Calculated properties

Ta6GeSi2 (P-62m) was studied in HSEsol, where its calculated electronic band gap equals 0.00 eV.